DFT results

| Compound | Theory | Remark | Hole barrier from InGaAs2 into MgGeP2 [eV] | Electron barrier from MgGeP2 into InGaAs2 [eV] |
|---|---|---|---|---|
| tetragonal InGaAs2(001) [zincblende (100)]/chalcopyrite magnesium germanium phosphide (001) heterojunction | r2SCAN+rVV10 | not checked against measurements | 0.67 | -0.78 |